First-principles data

PET-OMAD-S (machine-learned potential) gives an In<sub>Al</sub> center in chalcopyrite copper aluminum selenide in I-42d (1 out of 8) a substitutional energy of 0.87 eV.
DFT-HSE06 predicts that a Rh<sub>Cu</sub> center in roquesite (copper indium disulfide) (1 out of 8) (remark: doubtful: the run may have ended in a false, metastable or unconverged electronic or spin state) has a substitutional energy of 1.65 eV.
DFT-HSE06 gives Zr substituting for Ca in CaCu4In in F-43m (1 in 4) a substitutional energy of -0.17 eV.
optB88-vdW predicts that a Nb<sub>Zr</sub> center in orthorhombic In<sub>3</sub>Ir<sub>2</sub>TiZr<sub>2</sub> in Amm2 (1 out of 6) (remark: doubtful: it includes the strain energy of another functional's geometry) has a substitutional energy of 1.18 eV.
DFT-HSE06 predicts that a Cd<sub>Sn</sub> center in alpha-PbO2-type tin(IV) oxide (1 out of 8) has a substitutional energy of 6.57 eV.
optB88-vdW gives Rb substituting for K (next to 3 As, 6 K and 1 P) in K4ZnAsP in R3m (1 in 16) (remark: doubtful: it includes the strain energy of another functional's geometry) a substitutional energy of 0.05 eV.
DFT-PBEsol predicts that a Cr<sub>Cu</sub> center in chalcopyrite copper aluminium disulphide (1 out of 10) has a substitutional energy of 1.20 eV.
BEEF-vdW predicts that Ca substituting for In in InGaZnO4 in R3m (1 in 4) (remark: doubtful: it includes the strain energy of another functional's geometry) has a substitutional energy of -1.24 eV.
DFT-HSE06 predicts that an Ir<sub>Sr</sub> center (9-fold site) in Ruddlesden–Popper Ti<sub>2</sub>Sr<sub>3</sub>O<sub>7</sub> (1 out of 12) has a substitutional energy of 8.07 eV.
DFT-r2SCAN predicts that a Fe<sub>Si</sub> center in A15 trimolybdenum silicide in Pm-3n (1 out of 8) has a substitutional energy of 1.63 eV.
DFT-r2SCAN predicts that Nb-site vanadium in orthorhombic Nb<sub>2</sub>Cs<sub>5</sub>S<sub>4</sub>Cl<sub>9</sub> in Immm (1 out of 4) has a substitutional energy of 1.41 eV.
DFT-r2SCAN gives a Pb<sub>Ga</sub> center in tetragonal GaRu<sub>5</sub>Ti<sub>4</sub> in P4/mmm (1 out of 4) (remark: doubtful) a substitutional energy of 2.21 eV.
PET-MAD-S 1.6 (machine-learned potential) predicts that a Nb<sub>Ti</sub> center (12-fold site) in tetragonal Ga<sub>2</sub>Ti<sub>6</sub>C in P4/mmm (1 out of 24) has a substitutional energy of 0.13 eV.
BEEF-vdW predicts that a Ni<sub>V</sub> center in bcc vanadium metal (1 out of 32) (remark: doubtful: it includes the strain energy of another functional's geometry) has a substitutional energy of -0.47 eV.
DFT-PBEsol gives Sn substituting for In in La2ScInO6 in P21/c (1 in 4) a substitutional energy of 1.40 eV.
r2SCAN+SOC predicts that an In<sub>Nb</sub> center in hexagonal Au<sub>2</sub>Nb in P6/mmm (1 out of 9) (remark: doubtful) has a substitutional energy of 1.09 eV.
SevenNet-l3i5 (machine-learned potential) gives a Sb<sub>Pb</sub> center in pyrite-type plumbic oxide in Pa-3 (1 out of 8) a substitutional energy of -2.52 eV.
DFT-HSE06 gives a Ga<sub>Al</sub> center in cubic AlCu<sub>7</sub> in Fm-3m (1 out of 4) a substitutional energy of 0.19 eV.
DFT-HSE06 gives a Ga<sub>Al</sub> center in trigonal AlAuLu in P31m (1 out of 9) (remark: doubtful: it includes the strain energy of another functional's geometry) a substitutional energy of 0.07 eV.
DFT-PBEsol gives a Ru<sub>Pd</sub> center in L12 Pd<sub>3</sub>Fe in Pm-3m (1 out of 24) a substitutional energy of 0.97 eV.
MACE-MPA-0 (machine-learned potential) predicts that B substituting for Cu in T′-La2CuO4 (1 in 5) has a substitutional energy of -4.16 eV.
r2SCAN+rVV10 predicts that a Si<sub>As</sub> center in monoclinic Co<sub>2</sub>AsO<sub>4</sub>Cl in P2<sub>1</sub>/m (1 out of 4) has a substitutional energy of -3.91 eV.
MS0 predicts that a Si<sub>As</sub> center in orthorhombic Ga<sub>4</sub>N<sub>2</sub>PAs in Amm2 (1 out of 6) (remark: doubtful: it includes the strain energy of another functional's geometry) has a substitutional energy of 1.46 eV.
MACE-MPA-0 (machine-learned potential) gives a Cl<sub>O</sub> center (site 3 of 3) in orthorhombic Nb<sub>3</sub>CaO<sub>6</sub> in Immm (1 out of 24) a substitutional energy of 3.46 eV.
DFT-r2SCAN gives a Zn<sub>Au</sub> center in tetragonal AuBa<sub>2</sub> in I4<sub>1</sub>/amd (1 out of 8) a substitutional energy of 1.71 eV.
DFT-HSE06 predicts that Cr substituting for Mo (next to 6 Se) in NbMo3Se4Te4 in P3m1 (1 in 9) (remark: doubtful: it includes the strain energy of another functional's geometry) has a substitutional energy of 0.85 eV.
SOGGA predicts that a Pd<sub>Co</sub> center in tetragonal Co<sub>2</sub>ZrBSi in I4mm (1 out of 10) has a substitutional energy of 0.53 eV.
DFT-PBEsol predicts that Ta substituting for W in Ba2La2ZnW2O12 in R-3 (1 in 4) has a substitutional energy of 0.06 eV.
PET-MAD-S 1.6 (machine-learned potential) gives a Te<sub>Sb</sub> center (site 2 of 2) in monoclinic Al<sub>3</sub>GaP<sub>2</sub>Sb<sub>2</sub> in Cm (1 out of 12) a substitutional energy of -0.44 eV.
r2SCAN+D3(BJ) predicts that Se substituting for B in Sc3TlB in R-3m (1 in 7) has a substitutional energy of -2.72 eV.
PET-OMat-S (machine-learned potential) predicts that a Bi<sub>Y</sub> center in AlB2-type yttrium diboride (1 out of 8) has a substitutional energy of 3.60 eV.
PET-OMat-S+D3(BJ) (machine-learned potential) predicts that a Mo<sub>Si</sub> center in stannite ZnCu<sub>2</sub>SiTe<sub>4</sub> in I-42m (1 out of 5) has a substitutional energy of 1.58 eV.